Calculated properties

Calculations on the (001) surface of Y2O2(SO4) (C2/c) (ending in Y over O, from the bulk band edges) with r²SCAN yield an electron affinity of -0.1 eV.

With r²SCAN+rVV10 with HSE06 band edges, we obtain for substitutional Tm on the Cs site (Tm_Cs) in anti-CdCl2-type cesium oxide (in the growth regime where the defect forms most readily) (remark: further charges may be stable) a formation energy with Fermi level in mid gap of 0.60 eV.

Calculations on the (010) Bi2BaO6 surface (No. 70) (top layer Bi2BaO6, then Bi2BaO6, from the bulk band edges) with r²SCAN yield an electron affinity of 5.2 eV.

Calculations on the (010) silver dicyanamide surface (No. 62) (top layer AgC2N3, then AgC2N3, from the bulk band edges) with HSE yield an electron affinity of 2.2 eV.

With r²SCAN, we obtain for the (011) Na2S2O6·2H2O surface (No. 62) (top layer H, then O, from the bulk band edges) an ionization energy of 7.4 eV.

Calculations on the (100) beta-K2SO4-type barium orthosilicate surface (top layer Ba, then 3 O, Si and BaO, from the bulk band edges) with r²SCAN yield an electron affinity of -0.1 eV.

With r²SCAN+rVV10, we obtain for a chemically disordered alloy of CdGe0.625Si0.375As2 (No. 122) a mixing energy of 0.8 meV/atom, an interaction parameter of 0.013 eV per shared site, a density of 5.40 g/cm³ and a volume above Vegard's law of 0.0 %.

Calculations on the (10-1) surface of InTe2Se (P21/m) (ending in Te (out of TeSe) over Se (out of TeSe) and Te) with r²SCAN+rVV10 yield a tensile surface stress averaged over directions of 1.0 N/m.